crystal  case  functional  average B–As bond length (4 bonds of the defect B, 64-site supercell, single k-point) [Å]
gallium arsenide  boron dopant on a gallium site (B_Ga), Td configuration in charge state 0  RPBE at r2SCAN's lattice  2.163